hybrid DFT (HSE06) run on Zr4VC2N3 in Imm2, neutral nitrogen vacancy (Vac_N) (site 1 of 3), 30-site supercell, all Δμ = 0 relative to the elemental phases (remark: doubtful: it includes the strain energy of another functional's geometry) finished: formation enthalpy = 2.30 eV
DFT (r2SCAN) run on Zr6PtIn in Pm-3, neutral In vacancy, 32-atom cell, from the pure elements finished: formation enthalpy = 4.01 eV